HfZr4SSe9 (space group Cm); PET-MAD-S 1.6+D3(BJ) (machine-learned potential); formation energy -1.6 eV/atom
Al2Ir3Mo (space group P4/mmm); DFT-LDA (remark: doubtful: it includes the strain energy of another functional's geometry); formation energy -0.7 eV/atom